{"formula": "bare W(110)", "case": "one impact of a neutral 50 eV Ar atom, incident at 30° from the normal, on a line that passes 1.73 Å from W at the top and 0.96 Å from W at the top, slab at 0 K", "xc": "r2SCAN molecular dynamics", "remark": "one trajectory, not a mean", "exit energy of the reflected Ar [eV]": 20.28, "retained energy fraction of reflected Ar [%]": 40.6, "angle of emergence of the backscattered Ar from the normal [deg]": 33, "change in flight direction of the Ar projectile on reflection [deg]": 117}